At the GLLB-SC level, Be2SnGeAs4 (space group I-4, #82) shows a hole conductivity effective mass (directional harmonic mean) of 0.187 mₑ.

According to TASK, CeNI (space group P4/nmm, #129) has a hole conductivity effective mass (directional harmonic mean) of 0.705 mₑ.

According to PBEsol, In2SeBr4 (space group I4/mmm) has a hole conductivity effective mass (directional harmonic mean) of 0.285 mₑ, a G_VRH of 7.07 GPa, a Young's modulus E in the Hill approximation of 18.42 GPa, a C11 of 27.43 GPa and a C12 of 10.26 GPa.

At the SCAN+rVV10 level, TaTe2H (space group R3m, #160) (remark: doubtful) shows a hole conductivity effective mass (directional harmonic mean) of 0.399 mₑ.

According to vdW-DF-cx, Cs2LiAlCl6 (space group Fm-3m, #225) (remark: doubtful) has a hole conductivity effective mass (directional harmonic mean) of 1.332 mₑ.

According to r²SCAN+rVV10, CdY2PbO6 (space group R3) has a hole conductivity effective mass (directional harmonic mean) of 2.520 mₑ.

According to PBEsol, NaGeP (space group R3m, #160) has a hole conductivity effective mass (directional harmonic mean) of 0.439 mₑ, a G_VRH of 27.53 GPa, a Young's modulus E in the Hill approximation of 67.97 GPa, a C11 of 110.5 GPa and a C12 of 23.28 GPa.

According to PBEsol, Zr3PbO8 (space group C222, #21) (remark: doubtful) has a hole conductivity effective mass (directional harmonic mean) of 3.152 mₑ.